Calculated properties

## amorphous phase of InGaZnO4 (3 K/ps quench), In atom (bonded to 5 O at 2.08 to 2.21 Å), defect-free, melt-quenched sample 7
HSE06 on r2SCAN geometries results
remark: such values missed their lab check, which had only other elements; a learned potential made the glass
quadrupole coupling C_Q of ¹¹⁵In: -146 MHz